First-principles data

KTlBi₂S₄ [P2/m, #10] was studied in DFT-r2SCAN, where its maximum eigenvalue of the hole effective-mass tensor equals 0.31 m_0, its separation ΔE between the top valence band and the next lower band at the hole band edge equals 1.57 eV, its minimum CB to CB+1 separation ΔE_min around the CBM equals 0.54 eV, its minimum VB1–VB2 splitting over states near the VBM equals 1.36 eV, its energy separation between the CBM and the opposite-spin conduction band edge equals 0.00 eV and its abs(E_v↑ − E_v↓) equals 0.00 eV. Within DFT-r2SCAN, PaP₃ [P6₃/mmc, #194] is found to have a net spin moment of 0.00 μB/atom.